Simulation summary

Calculations on ordered Ga$_{0.5}$Al$_{0.5}$BP$_{2}$ [No. 8] with DFT (r2SCAN) yield a heat of formation of -0.36 eV per atom.
Calculations on mercuric selenide (HgSe) [No. 62] with PET-OMat-S+D3(BJ) (machine-learned potential) yield a heat of formation of -0.13 eV per atom. Experimentally, HgSe (α, F-43m) has a formation enthalpy of -60 kJ/mol, or -0.311 eV/atom (298.15 K, third-law evaluation, gas flow vapour pressure).